First-principles data

formula	symmetry	method	volume per atom [Å3/atom]
Mo2OsB2	P4/mbm, #127	DFT (PBE)	11